Computed values

Ba2Cu2O3 in C2/m, (100) surface, 6.5 Å film; HSE06; surface energy γ 0.5 J/m^2
monoclinic Hf2 Ni2 Zn3(100) in C2/m, 8.2 Å film; optPBE-vdW (remark: doubtful: it includes the strain energy of another functional's geometry); surface energy γ 2.0 J/m^2
tetragonal O6 Ta2 V1(100) in P4_2/mnm, 4.8 Å film; r2SCAN+rVV10 (remark: not the ground state); surface energy γ 1.5 J/m^2
monoclinic Ba2 Co1 N2(010) in C2/m, 5.6 Å film; MACE-MPA-0 (machine-learned potential); surface energy γ 0.3 J/m^2